Computed values

HSE06 with spin–orbit coupling run on ZnInGaSe4 [I-4], electrons finished: highest power factor over relaxation time (300 K) = 1.6 ×10¹⁰ W/(m K² s), highest power factor over relaxation time (600 K) = 4.3 ×10¹⁰ W/(m K² s), highest power factor over relaxation time (900 K) = 7.6 ×10¹⁰ W/(m K² s)
HSE06 with spin–orbit coupling run on cubic ordered Mg0.75Hg0.25Se [P-43m], n-type carriers finished: highest power factor over relaxation time (with a coefficient of at least 100 microvolt per K, 900 K) = 8.6 ×10¹⁰ W/(m K² s)
r2SCAN with spin–orbit coupling run on monoclinic ordered CuInSe1.5S0.5 [C2], n-type carriers (remark: The undoped crystal's own electrons and holes change the coefficient by 10 μV/K or more up to 10¹⁸ per cm³ at 600 K and up to 10¹⁹ at 900 K, and the second set's often at heavier doping and lower temperature too. Those values hang on the gap, and on giving electrons and holes the same relaxation time. r2SCAN usually makes a gap too narrow. HSE06 gives these bands a gap of 0.85 eV) finished: highest power factor over relaxation time (with a coefficient of at least 100 microvolt per K, 600 K) = 2.2 ×10¹⁰ W/(m K² s), highest power factor over relaxation time (with a coefficient of at least 100 microvolt per K, 900 K) = 4.2 ×10¹⁰ W/(m K² s)
HSE06 with spin–orbit coupling run on orthorhombic Ba2MgSbAs [Cmc2_1], n-type carriers finished: highest power factor over relaxation time (with a coefficient of at least 100 microvolt per K, 300 K) = 3.3 ×10¹⁰ W/(m K² s), highest power factor over relaxation time (with a coefficient of at least 100 microvolt per K, 600 K) = 9.9 ×10¹⁰ W/(m K² s), highest power factor over relaxation time (with a coefficient of at least 100 microvolt per K, 900 K) = 27 ×10¹⁰ W/(m K² s)
HSE06 with spin–orbit coupling run on tetragonal CuCd2InS4 [I-42m], n-type carriers finished: highest power factor over relaxation time (300 K) = 1.6 ×10¹⁰ W/(m K² s), highest power factor over relaxation time (600 K) = 4.3 ×10¹⁰ W/(m K² s), highest power factor over relaxation time (900 K) = 7.7 ×10¹⁰ W/(m K² s)
HSE06 with spin–orbit coupling run on orthorhombic BaBe2(BO3)2 [Fddd], n-type carriers finished: highest power factor over relaxation time (300 K) = 6.8 ×10¹⁰ W/(m K² s), highest power factor over relaxation time (600 K) = 21 ×10¹⁰ W/(m K² s), highest power factor over relaxation time (900 K) = 35 ×10¹⁰ W/(m K² s)
HSE06 with spin–orbit coupling run on tetragonal Ti2GeO6 [P4_2/mnm], n-type carriers finished: highest power factor over relaxation time (300 K) = 7.3 ×10¹⁰ W/(m K² s), highest power factor over relaxation time (600 K) = 20 ×10¹⁰ W/(m K² s), highest power factor over relaxation time (900 K) = 33 ×10¹⁰ W/(m K² s)
HSE06 with spin–orbit coupling run on In2TeSe4 [I4/m], holes finished: highest power factor over relaxation time (300 K) = 42 ×10¹⁰ W/(m K² s), highest power factor over relaxation time (600 K) = 60 ×10¹⁰ W/(m K² s), highest power factor over relaxation time (900 K) = 64 ×10¹⁰ W/(m K² s)